Simulation summary

Q: What does harmonic transition-state theory on rev-vdW-DF2 give for HCOOH* → HCOO* + H* on Mo(110) precovered with 10.7 CO/nm² (A = 1.12 nm²) (remark: this method missed its lab check on clean surfaces' barriers; any barrier to entering the layer is left out)?
A: The log10 of the reactive sticking probability at 300 °C, assuming no blocking by the layer is -4.6.

Task: estimate the harmonic transition-state theory on optB88-vdW//rev-vdW-DF2 result for the reaction AlH3(N(CH3)3)* → AlH3* + N(CH3)3* on Ir(111) precovered with 2.5 Me-amd per nm² (1.61 nm² cell, Me-amd: N,N'-dimethylacetamidinate) (remark: the same calculation in rev-vdW-DF2 missed its lab check on clean surfaces' barriers; the barrier may be too high, as the path starts above the reactants' lowest state; may be too fast, as any rise to the separated fragments isn't counted).
Answer: log10 of the reactive sticking probability at 300 °C, assuming no blocking by the layer 0.0

Q: What does harmonic transition-state theory on rev-vdW-DF2 give for the reaction HCOOH* → HCO* + OH* on Ru(0001) precovered with 1.9 (MeCp) per nm² (A = 1.59 nm²) (remark: this method missed its lab check on clean surfaces' barriers; any barrier to entering the layer is left out)?
A: The log10 of the reactive sticking probability at 300 °C, assuming no blocking by the layer is -0.3.